DFT results

Formula	Space group	Case	Method	Remark	Result	experiment
Be4CdSTe6Zn2	Cm, No. 8	-	r²SCAN	-	calculated direct band gap 2.051 eV	-
ReS2SeSnTe	Cm, No. 8	(010) biaxial strain, ε = -1.5%	r²SCAN	-	volume 24 Å^3/atom	-
stannite copper manganese tin sulfide	I-42m, No. 121	-	GGA-PBEsol	-	volume 20 Å^3/atom	-
Pb2S4SnZn	C2/m, No. 12	-	r²SCAN	doubtful: it relaxed to a cell whose proportions differ from the given one's by over 8%	volume 25 Å^3/atom	-
CrCu2Se4	Ama2, No. 40	-	HSE12	-	max. atomic spin moment m_s 2.703 μB	-
AgCuGa2Se4	P1, No. 1	-	PET-OMAD-S (machine-learned potential)	-	volume 23 Å^3/atom	-
ordered Cd0.5Hg0.5Te0.75S0.25	P1, No. 1	-	r²SCAN	-	formation energy from the elements -0.4 eV/atom	-
LuMgNi2P2	P-3m1, No. 164	-	SevenNet-l3i5 (machine-learned potential)	-	second-order elastic constant C44 33.37 GPa; Poisson's ratio (Voigt–Reuss–Hill average) 0.326; longitudinal sound velocity v_l (polycrystalline) 4.848 km s⁻¹; shear sound speed (polycrystalline) 2.466 km s⁻¹; θ_D from the mean sound velocity 329.6 K	-
AsKNaRb	P6_3mc, No. 186	-	r²SCAN	-	m_h* (harmonic average over directions) 0.962 m_0; median optical transition energy E_med 3.037 eV	-
K5AuBi2	R-3m	-	HSE	-	lattice parameter a 6.065 Å; unit-cell parameter c 29.52 Å; mass density 4.292 g/cm^3; mean NN distance 3.307 Å	-
chromium diboride (CrB2)	Cmmm, No. 65	AFM ↑↑↓↓	r²SCAN	doubtful: it includes the strain energy of another functional's geometry	E − E(FM start) -53.49 meV per Cr atom	-
WRu4	I4/m	on the lattice of WAl4	LDA	-	DOS within ~0.2 eV of E_F 1.203 states/eV per atom	-
Al2B2Ru3	Cmmm, No. 65	-	TM	-	DOS within ~0.2 eV of E_F 0.393 states/eV per atom	-
Bi2InMgMn4Pd8	C2/m, No. 12	-	GGA-PBEsol	-	volume 16 Å^3/atom	-
MnPtFe4	Cmmm	-	r²SCAN	-	formation energy from the elements -0.2 eV/atom	-
lakargiite (calcium zirconate)	-	-	SOGGA	-	formation energy from the elements -3.3 eV/atom	formation enthalpy -1765.2 kJ/mol, or -3.6591 eV/atom (298 K)
SrAuAs	P-6m2	-2.4% biaxial strain in the (0001) plane	r²SCAN	-	lattice parameter a 4.345 Å; unit-cell parameter c 4.436 Å; mass density 8.230 g/cm^3; mean NN distance 2.789 Å; shortest Au–neighbor distance in the first coordination shell 2.509 Å; distance from Au to its farthest first-shell neighbor 2.509 Å	-
Hf3P4Ta	P3m1, No. 156	lattice parameters set to Hf3ZrP4 values	LDA	-	calculated VBM–CBM gap 0.0 eV	-
RbCrI3	C2/m	spins alternating (001) planes	HLE16	-	max. atomic spin moment m_s 4.113 μB	-
ReS10Ta4	Cm, No. 8	lattice parameters set to Ta4ReSe10 values	rVV10	-	DOS within ~0.4 eV of E_F 0.424 states/eV per atom; spin polarisation in the vicinity of the Fermi level -2.91 %; max. atomic spin moment m_s 0.203 μB	-
NbO6Sr2Ti	C2/m, No. 12	-	SevenNet-0 (machine-learned potential)	without LO-TO splitting	highest Γ-point phonon frequency 670 cm-1	-
Co6Fe3Ni2Pd4	P1, No. 1	-	PET-OMat-S (machine-learned potential)	-	volume 12 Å^3/atom	-
ordered Cs0.5K0.5IO3	Pm, No. 6	-	HSE	-	lattice parameter a 4.580 Å; lattice constant b 6.490 Å; unit-cell parameter c 6.580 Å; mass density 4.432 g/cm^3; mean NN distance 2.051 Å; conventional-cell β 91.55 degrees	-
BiCuIn2	R3m, No. 160	-	HSE	-	DOS within ~0.2 eV of E_F 0.369 states/eV per atom; average v_F 10.46 10⁵ m/s	-